rev-vdW-DF2 predicts that a Nb2CP MAX phase(11-20) slab (4.9 Å thin film) has an average DOS within approximately ±0.2 eV of the Fermi level of 0.529 states/eV per atom.